DFT results

- Ta₃Ge [Cmcm]: r2SCAN magnetic moment per atom 0.00 Bohr magnetons per atom
- Ba₂Sn [C2/m]: HSE06 magnetic moment per atom 0.00 Bohr magnetons per atom
- CaPb₂TeO₆ [P3̄]: r2SCAN magnetic moment per atom 0.00 Bohr magnetons per atom
- Zr5Te4 [I4/m]: r2SCAN magnetic moment per atom 0.00 Bohr magnetons per atom
- GdTiMoO₆ [Pmc2₁]: r2SCAN+U (remark: the magnetic order is undecided) magnetic moment per atom 0.00 Bohr magnetons per atom
- CdTiN₂ [Pna2₁]: r2SCAN magnetic moment per atom 0.00 Bohr magnetons per atom
- ScRh₂In [P4/mmm]: r2SCAN magnetic moment per atom 0.00 Bohr magnetons per atom
- Zn3Si2O7 [C2221]: r2SCAN magnetic moment per atom 0.00 Bohr magnetons per atom
- sillimanite (Al₂SiO₅): r2SCAN magnetic moment per atom 0.00 Bohr magnetons per atom
- ordered In₁.₂Ga₀.₈Te₅ [I4̄]: r2SCAN+rVV10 magnetic moment per atom 0.00 Bohr magnetons per atom
- ordered In₀.₅Ga₁₂.₅N₂ [R3̄m]: r2SCAN magnetic moment per atom 0.00 Bohr magnetons per atom
- BiTh₃Te₂ [P4/mmm]: r2SCAN+rVV10 magnetic moment per atom 0.00 Bohr magnetons per atom
- lithium lutetium fluoride [P4/nbm]: r2SCAN magnetic moment per atom 0.00 Bohr magnetons per atom
- Sc₃HfSi₄O₁₃N [P2/m]: r2SCAN magnetic moment per atom 0.00 Bohr magnetons per atom
- Ag₂Br [Cmcm]: rev-vdW-DF2 magnetic moment per atom 0.00 Bohr magnetons per atom
- Ta7WGe8As8 [P4mm]: r2SCAN magnetic moment per atom 0.00 Bohr magnetons per atom
- Ca₄InO₅ [I4/m]: r2SCAN magnetic moment per atom 0.00 Bohr magnetons per atom
- lanthanum tantalum oxynitride [Pna2₁]: rev-vdW-DF2 magnetic moment per atom 0.00 Bohr magnetons per atom
- Rb₂ZnAlAs₂Br [I4̄m2]: r2SCAN magnetic moment per atom 0.00 Bohr magnetons per atom
- Sc₃MgNbP₅ [P6₃mc]: r2SCAN magnetic moment per atom 0.00 Bohr magnetons per atom
- LaRh₃O₆ [Cmcm]: r2SCAN magnetic moment per atom 0.00 Bohr magnetons per atom
- δ-tungsten mononitride [P6̄m2]: r2SCAN magnetic moment per atom 0.00 Bohr magnetons per atom
- Ta₉MnFe₁₀Sb₁₀ [Pmm2]: r2SCAN (remark: the magnetic order is undecided) magnetic moment per atom 0.07 Bohr magnetons per atom
- Zr₈N₇ [P4/mmm]: r2SCAN magnetic moment per atom 0.00 Bohr magnetons per atom
- K₂AgGaAs₂ [Ibam]: r2SCAN+rVV10 magnetic moment per atom 0.00 Bohr magnetons per atom
- CaMgAlCN [P3m1]: r2SCAN magnetic moment per atom 0.00 Bohr magnetons per atom
- TmOBr [R3̄m]: r2SCAN+D4 (remark: 4f moments left out) magnetic moment per atom 0.00 Bohr magnetons per atom
- mitrofanovite Pt₃Te₄: r2SCAN+rVV10 magnetic moment per atom 0.00 Bohr magnetons per atom
- r-boron nitride [R3m]: r2SCAN magnetic moment per atom 0.00 Bohr magnetons per atom
- zinc-blende aluminum arsenide [F4̄3m]: r2SCAN magnetic moment per atom 0.00 Bohr magnetons per atom
- Y₃AlTe₆ [Cmc2₁]: r2SCAN+rVV10 magnetic moment per atom 0.00 Bohr magnetons per atom
- Ta₃Ru₂ [P4/nmm]: r2SCAN (remark: the magnetic order is undecided) magnetic moment per atom 0.08 Bohr magnetons per atom